First-principles data

- hexagonal Al5CuAg4 [P-6m2]: r²SCAN lattice constant a 2.901 Å, lattice constant c 21.67 Å, density 6.623 g/cm³, mean distance to the nearest neighbour 2.715 Å
- SnGe3Si6 [Imm2], +3% biaxial strain in the (100) plane: r²SCAN lattice constant a 3.921 Å, lattice constant b 4.085 Å, lattice constant c 28.98 Å, density 3.614 g/cm³, mean distance to the nearest neighbour 2.440 Å, shortest distance from Ge to its first shell of neighbours 2.425 Å
- hexagonal Ga3Ba2Si [P6/mmm]: r²SCAN (remark: doubtful: two programs disagree under PBEsol) lattice constant a 8.666 Å
- tetragonal BeCa2N2 [I4/mmm]: r²SCAN lattice constant a 3.553 Å, lattice constant c 11.52 Å, density 2.678 g/cm³, mean distance to the nearest neighbour 1.892 Å
- monoclinic antimony trisulfide (Sb2S3) [P21/c]: r2SCAN+D3(BJ) lattice constant a 4.251 Å, lattice constant b 9.819 Å, lattice constant c 13.16 Å, density 4.328 g/cm³, mean distance to the nearest neighbour 2.464 Å, β of the conventional cell 108.3 ° [measured: Sb2S3 (Pnma): density 4.64 g/cm³ (288 to 298 K)]
- trigonal RbCsTeSe [P3m1]: HSE lattice constant a 5.762 Å, lattice constant c 6.546 Å, density 3.749 g/cm³, mean distance to the nearest neighbour 3.128 Å
- orthorhombic HfAg2BaSe4 [I222]: GGA-PBEsol lattice constant a 6.698 Å, lattice constant b 7.574 Å, lattice constant c 8.490 Å, density 6.535 g/cm³, mean distance to the nearest neighbour 2.628 Å, mean distance from Se to its 2 nearest neighbours 2.523 Å
- orthorhombic SnNi4Y [Cmmm]: GGA-PBEsol lattice constant a 4.975 Å, lattice constant b 8.771 Å, lattice constant c 4.057 Å, density 8.300 g/cm³, mean distance to the nearest neighbour 2.511 Å